At the DD-PBE0 on HSE06 geometries level, a nearest-neighbor F<sub>O</sub>–Al<sub>Hf</sub> pair in ferroelectric orthorhombic HfO<sub>2</sub> (charge -1, spin 1/2, on the O site with 3 Hf at a mean 2.10 Å, about C1 symmetry, nucleus: Hf with 7 O at 2.04 to 2.27 Å, 5.94 Å from the atom with the most spin) (remark: hardly checked against measurements for such a metal; this charge is never the stable one; the electron may be partly the host's own; the orbital term is left out, and may be large; the isotropic part lacks core polarization) shows an isotropic component of the ¹⁷⁷Hf hyperfine tensor of 14.1 MHz and a ¹⁷⁷Hf anisotropic hyperfine parameter b (A∥ = a + 2b) of 0.39 MHz.